Al2MgO4 spinel (Fd-3m, no. 227), Rh-on-Mg substitution by r2SCAN (remark: the spin is unsure) → unpaired electrons (charge +3) 0.0, unpaired electrons (charge +2) 1, unpaired electrons (charge +1) 2, unpaired electrons (charge 0) 3, unpaired electrons (charge -1) 2, unpaired electrons (charge -3) 0.0